Calculated properties

amorphous indium gallium zinc oxide with an atomic ratio of In:Ga:Zn = 2:1:1, O atom (bonded to 3 In and 1 Ga; 3.12 Å from the defect) at two interstitial H from a split H2 (charge 0; as one H on metal and a hydroxyl; the metals nearest to either H are In at 1.7 Å, Zn at 2.5 Å, Ga at 2.6 Å, In at 2.6 Å and Ga at 3.0 Å)
functional: LAK on r²SCAN geometries
remark: such values missed their lab check; a learned potential made the glass; the structure isn't a minimum in HSE06
¹⁷O NMR quadrupolar coupling parameter C_Q: 2.71 MHz

amorphous InGaZnO4 (cooled at 3 K/ps), O atom (bonded to 2 Ga and 2 Zn; 3.17 Å from the defect) at an O vacancy (charge +2; the missing O was bonded to 2 In and 1 Ga; nearest metals Ga at 2.3 Å, In at 2.5 Å, Zn at 2.6 Å, In at 2.9 Å and Zn at 3.2 Å)
functional: HSE06 on r²SCAN geometries
remark: such values missed their lab check; a learned potential made the glass; includes a lasting rearrangement of the glass
¹⁷O NMR quadrupolar coupling parameter C_Q: 3.14 MHz